Q: What does r²SCAN+U and HSE06 give for Fe3B7O14 in Cc?
A: The εs is 7.2.

Task: estimate the r²SCAN and r²SCAN+rVV10 result for CH2HgN5 in P21/c.
Answer: εs 6.3